First-principles data

| formula | symmetry | case | theory | remark | result |
|---|---|---|---|---|---|
| free-standing ZrO₂ slab (parent phase: monoclinic P21/c, orientation: (1̄11), cation layers: 6) | - | bare, doped with 1 La for Zr and 1 F for O per 44 Å² cell, dopants in the middle layers | r2SCAN+rVV10 | not checked against measurements | dopant-induced mean bond-vector change of cation layer 1 (counted from each surface and averaged over both faces) 0.03 Å; dopant-induced mean bond-vector change of cation layer 2 (counted from each surface and averaged over both faces) 0.06 Å; dopant-induced mean bond-vector change of cation layer 3 (counted from each surface and averaged over both faces) 0.17 Å |
| Al(100) slab, initially bare, with I surface coverage of 0.8 atoms per square nanometre | - | reaction 1/2 I2(g) → I(surface), periodic surface cell, 1.27 nm² in area | rev-vdW-DF2//r2SCAN+rVV10 | r2SCAN+rVV10 missed its lab check | mean ΔE_rxn from zero up to this coverage -1.35 eV |
| Tb-doped polar orthorhombic ZrO₂ (Pca2₁) with Tb on 6.25% of cation sites and charge-compensating vacancies on 1.56% of O sites | - | zero pressure, single Zr₃₀Tb₂O₆₃ SQS realization, uniform (no nucleation or domain walls) switching through the tetragonal phase | r2SCAN | not checked against measurements | energy barrier for polarization reversal 26.7 meV per formula unit; ΔE(reversed − initial), same dopant site occupancy 13.5 meV per formula unit; spontaneous polarization P_s (half the switched charge along c) 46.3 μC/cm² |
| gaseous SiF4(PMe3) | - | name: tetrafluoro(trimethylphosphine)silicon | G0W0@ωB97X-D3(BJ)//ωB97X-D3(BJ) | not checked against measurements | negative of the energy of occupied level 15 relative to vacuum, counted from the highest, degenerate levels grouped 23.5 eV; negative of the energy of occupied level 16 relative to vacuum, counted from the highest, degenerate levels grouped 25.4 eV; negative of the energy of occupied level 17 relative to vacuum, counted from the highest, degenerate levels grouped 35.8 eV; negative of the energy of occupied level 18 relative to vacuum, counted from the highest, degenerate levels grouped 36.6 eV; negative of the energy of occupied level 19 relative to vacuum, counted from the highest, degenerate levels grouped 37.3 eV |
| α-Al2O3 | R-3c | Ga on Al's site next to interstitial H, net spin 0 μB at charge +1 and 1 μB at charge 0, in a metastable form at charge 0 | HISS | one charge is never the lowest (negative U); such values missed their lab check | optical ionization energy (vertical) for electron detrapping from charge 0 3.79 eV; vertical photoluminescence energy for hole capture at charge 0 5.66 eV |
| (101) surface of α-cristobalite SiO₂ with 4.9 Q³ silanols per nm² | - | reaction O-H* + ScCp3 → O-Sc(C5H5)2* + CpH (first ligand exchange), simulation box cross-sectional area: 1.63 nm2 | HSE06-D3(BJ)//r2SCAN+rVV10 | r2SCAN+rVV10 missed its lab check on barriers | energy barrier relative to the adsorbed reactants 0.36 eV; relative energy of the TS (separated reactants = 0) -0.96 eV; ΔE‡_rev (adsorbed products → TS) 0.79 eV; largest energy rise from any state to any later state along the reaction coordinate, including product desorption 0.54 eV |
| first transition state (TS1) along the pathway by which H₃PO₄ breaks the Sn–O bond of Sn(OH)₃-OSn(OH)₃ (a cluster representing SnO₂) in water | - | 4 further explicit waters, etchant at 1 mol/L, a path on which the metal first binds the new group; at this point: Sn-O forms | B3LYP-D4/C-PCM | - | Sn(central)–O(leaving) bond length 2.050 Å; modulus of the imaginary frequency ω_i 71 cm⁻¹; Sn-O distance (forming bond) 2.983 Å; ∠(incoming group···central atom–leaving group) 73 deg |
| Rh | Fm-3m | cleavage through a sheet of Ni on Rh sites in the (111) plane, 4.0 Ni per nm² or 1 per 4 primitive cells of the plane, neutral cell, cut between atomic planes 2.19 Å apart | RPBE on rescaled r2SCAN geometries | the same calculation in r2SCAN missed its lab check; may be of another magnetic state | change in relaxed ideal work of fracture per Ni atom (energy at the new surface minus that in the bulk, negative if embrittling) -0.10 eV; relative change in relaxed work of separation with respect to the pure crystal -1.6 % |
| W(110) slab, initially bare, with Br surface coverage of 3.5 atoms per square nanometre | - | reaction HBr(g) → Br(surface) + 1/2 H2(g), periodic surface cell, 0.85 nm² in area | rev-vdW-DF2//r2SCAN+rVV10 | r2SCAN+rVV10 missed its lab check | mean ΔE_rxn from zero up to this coverage -2.20 eV |
| 4H-SiC | P6₃mc | nitrogen-on-carbon substitution adjacent to a titanium-on-silicon substitution, 4H polytype, charge 0, spin 1/2, on the hexagonal site of C and the quasi-cubic site of Si, about Cs symmetry, nucleus: Ti with 3 C at 2.01 to 2.13 Å and 1 N at 2.11 Å, part of the defect and with the most spin | DD-PBE0 on HSE06 geometries | transition-metal guests' couplings missed their lab check; the orbital term is left out, and may be large | ⁴⁷Ti anisotropic hyperfine coupling b (A∥ = a + 2b) 12.2 MHz |
| gas-phase ligand-exchange reaction W(CH₃)₆ + SiH₃N(CH₃)₂ → W(N(CH₃)₂)(CH₃)₅ + SiH₃CH₃ | - | - | ωB97M-V//ωB97X-D3(BJ) | - | Eckart tunneling correction factor for the highest transition state at 100 °C 1.1; Eckart tunneling correction factor for the highest transition state at 200 °C 1; Eckart tunneling correction factor for the highest transition state at 300 °C 1; Eckart tunneling correction factor for the highest transition state at 400 °C 1 |
| bare GaAs(110) surface | - | Al atom (bonded to O and 2 C, and to As of the surface) of intact adsorbed AlMe2(OiPr), surface coverage 0.74 nm⁻² | PBEsol ΔSCF on r2SCAN+rVV10 geometries | its lab check passed, but had no case like this; its calibration, in a metal, may not carry over | binding energy E_b of the aluminum 2p3/2 level with respect to the vacuum level of the surface without adsorbates (calibrated to one measured line) 77.96 eV |